Simulation summary

| formula | case | method | minimum Zn-Ru internuclear distance [Å] | minimum Zn-Al internuclear distance [Å] | net Bader charge of the Zn solute atom [e] | Δδn (normal expansion, relative to clean GB) [Å] |
|---|---|---|---|---|---|---|
| Zn substituting for Ru at the Σ3 (112)[11̄0] symmetric tilt grain boundary in CsCl-type RuAl | 2.29 solute atoms/nm² | DFT (r2SCAN) | 2.57 | 2.62 | -0.20 | 0.00 |